Simulation summary

Sr₂PtPd₃ (space group R3̄m, No. 166), (101̄0) in-plane biaxial strain of -0.8%
functional: r²SCAN
lattice constant c: 13.44 Å
density: 9.569 g/cm³
mean distance to the nearest neighbour: 2.905 Å
shortest distance from Sr to its first shell of neighbours: 3.207 Å
longest distance from Sr to its first shell of neighbours: 3.398 Å
strain normal to the (10-10) plane: 0.787 %

SrMgGa₂Al (space group I4̄m2, No. 119)
functional: GGA-PBEsol
resistivity times mean free path, ρλ (in the basal plane): 17.16 10⁻¹⁶ Ω m²
resistivity times mean free path, ρλ (along c): 32.48 10⁻¹⁶ Ω m²
Poisson's ratio (Hill average): 0.189
longitudinal speed of sound in a polycrystal: 5.071 km/s
transverse speed of sound in a polycrystal: 3.140 km/s
elastic Debye temperature: 369.3 K

Nb₃Pd₂ (space group I4/mmm, No. 139)
functional: LDA
density of states within about 0.2 eV of the Fermi level: 0.763 states/eV per atom

InMnGaF6 (space group P312), +3% biaxial strain in the (0001) plane
functional: PBEsol+U
largest spin moment on one atom: 4.691 μB

Ag₄Al₄S₅O₃ (space group P1, No. 1)
functional: MACE-MPA-0 (machine-learned potential)
transverse speed of sound in a polycrystal: 2.060 km/s
elastic Debye temperature: 258.9 K

Rh₄NiPtAl₆ (space group I4/mmm, No. 139)
functional: SevenNet-0 (machine-learned potential)
formation energy: -1.03 eV per atom

Cd₅ZnSSe₅ (space group R3, No. 146), (0001) in-plane biaxial strain of +1%
functional: HSE12s
remark: without LO-TO splitting
highest zone-center phonon: 266 cm⁻¹

SrCuH₃ (space group Cmc2₁, No. 36), at 10 GPa
functional: GGA-PBEsol
volume: 10.1 Å³ per atom

GeTiO₄ (space group Cmmm, No. 65)
functional: GGA-PBEsol
elastic Debye temperature: 750.1 K

TaNb3As4 (space group C2)
functional: mBEEF
remark: doubtful: it includes the strain energy of another functional's geometry
energy of mixing from NbAs and TaAs in the I41md structure: -1.505 meV/atom

α-quartz SiO2 (space group P3221)
functional: r²SCAN
lowest optical phonon at the zone centre (negative if imaginary): 129.3 cm⁻¹
mean lattice thermal conductivity at 300 K: 6.686 W/(m K)
lattice thermal conductivity across the c axis at 300 K: 5.240 W/(m K)
lattice thermal conductivity along the c axis at 300 K: 9.577 W/(m K)
mean lattice thermal conductivity at 300 K with a single isotope of each element: 6.701 W/(m K)
experiment: thermal conductivity 7.69 W/(m K) (quartz, average over directions), thermal conductivity 6 W/(m K) (low quartz, single crystal, in the basal plane, 298 K), thermal conductivity 10 W/(m K) (quartz, single crystal, along c, 300 K)

hcp Al (space group P63/mmc), +0.8% uniaxial strain along [0001]
functional: HISS
mean Fermi velocity: 16.99 10⁵ m/s
energy relative to the unstrained cell: 0.473 meV/atom
uniaxial stress, positive in tension: 1.256 GPa

HfTiN₂O (space group I4mm, No. 107), (110) in-plane biaxial strain of -0.8%
functional: GGA-PBEsol
remark: doubtful
mean electronic relative permittivity: 7.526
long-wavelength refractive index (mean over directions): 2.743

RuW2N3 (space group Cm)
functional: HSE
density of states within about 0.2 eV of the Fermi level: 0.205 states/eV per atom

CdZnIn₄O₈ (space group R3m, No. 160), +1.6% equibiaxial strain in (0001), other strain components zero
functional: MACE-MPA-0 (machine-learned potential)
lowest optical phonon at the zone centre (negative if imaginary): 71.09 cm⁻¹

Ta₂CN (space group P3m1, No. 156), -3% equibiaxial strain in (0001), other strain components zero
functional: LDA
density of states within about 0.2 eV of the Fermi level: 0.550 states/eV per atom
mean Fermi velocity: 3.841 10⁵ m/s